{"compound": "C-type scandium oxide", "system": "Nb dopant on a Sc site (Nb_Sc), site 8a, first coordination shell 6 × O, average site–O distance 2.12 Å", "method": "DFT (r2SCAN)", "distance from the Nb atom to its nearest neighbour, O (charge -2) [Å]": 2.18, "displacement of the Nb atom from the lattice site (charge -2) [Å]": 0.32}